nickel fluoride (Ni2F5) (space group C2/m) by r²SCAN+U (remark: has imaginary modes) → softest phonon mode frequency (negative if unstable) -355 cm-1
barium neodymium iron oxide (BaNdFe2O5) (space group P4/mmm) by r²SCAN+U (remark: has imaginary modes) → softest phonon mode frequency (negative if unstable) -435 cm-1, maximum phonon wavenumber 660 cm-1, frequency of the uppermost LO branch as q → 0 603 cm-1
YAuOSe (space group P4/nmm) by r²SCAN (remark: has imaginary modes) → softest phonon mode frequency (negative if unstable) -78 cm-1, maximum phonon wavenumber 582 cm-1, frequency of the uppermost LO branch as q → 0 560 cm-1
cobalt(III) fluoride (CoF3) (space group P4/mbm) by r²SCAN+U (remark: has imaginary modes) → softest phonon mode frequency (negative if unstable) -61 cm-1, maximum phonon wavenumber 677 cm-1, frequency of the uppermost LO branch as q → 0 677 cm-1
holmium iron boride (HoFe2B2) (space group I4/mmm) by r²SCAN (remark: has imaginary modes) → softest phonon mode frequency (negative if unstable) -51 cm-1, maximum phonon wavenumber 563 cm-1
NiCoAsO6 (space group P-31c) by r²SCAN+U (remark: has imaginary modes) → softest phonon mode frequency (negative if unstable) -209 cm-1
YZnAl intermetallic (space group P63/mmc) by r²SCAN (remark: has imaginary modes) → softest phonon mode frequency (negative if unstable) -120 cm-1, maximum phonon wavenumber 322 cm-1
pyrochlore scandium pyrosilicate by r²SCAN (remark: has imaginary modes) → softest phonon mode frequency (negative if unstable) -32 cm-1, maximum phonon wavenumber 938 cm-1, frequency of the uppermost LO branch as q → 0 881 cm-1